PBEsol predicts that LiPbRhTi in F-43m (at 10 GPa) has a lowest q = 0 optical phonon frequency ν$_{opt}$ (minus sign if imaginary) of 186.6 cm^-1, a mean electronic dielectric constant ε$_∞$ of 21.55, a directionally averaged long-wavelength refractive index of 4.642 and a linear birefringence (e-ray index minus o-ray index) of 0.000.
HSE06 predicts that Al$_4$GaPt in P4/mmm has a lowest q = 0 optical phonon frequency ν$_{opt}$ (minus sign if imaginary) of 112.2 cm^-1.
HSE06 gives La4Ga2N in I4/mmm a lowest q = 0 optical phonon frequency ν$_{opt}$ (minus sign if imaginary) of -117.6 cm^-1.
PET-MAD-S 1.6 (machine-learned potential) predicts that CuZr2 in C2/m (at 2.5 GPa) has a lowest q = 0 optical phonon frequency ν$_{opt}$ (minus sign if imaginary) of 85.84 cm^-1.